{"compound": "Ga5As3Sb2", "space_group": "R3m, rhombohedral", "system": "+1% biaxial strain in the (0001) plane", "method": "SevenNet-0 (machine-learned potential)", "E(ε) − E(0) [meV per atom]": 1.335, "average in-plane stress (tensile positive) [GPa]": 0.802}
{"compound": "Cs2LiScCl6", "space_group": "R-3m, rhombohedral", "system": "+2.4% biaxial strain in the (10-10) plane", "method": "PET-MAD-S 1.6 (machine-learned potential)", "E(ε) − E(0) [meV per atom]": 3.906, "average in-plane stress (tensile positive) [GPa]": 0.892}
{"compound": "In3GaO6", "space_group": "R3, rhombohedral", "system": "+2.4% biaxial strain in the (11-20) plane", "method": "DFT-PBEsol", "E(ε) − E(0) [meV per atom]": 10.33, "average in-plane stress (tensile positive) [GPa]": 5.609}
{"compound": "GaAlSb2", "space_group": "P-4m2, tetragonal", "system": "-3% biaxial strain in the (001) plane", "method": "DFT (r2SCAN)", "E(ε) − E(0) [meV per atom]": 15.78, "average in-plane stress (tensile positive) [GPa]": -2.990}